Computed values

PBEsol gives KAgF2 (P63/mmc) a calculated bandgap of 1.45 eV.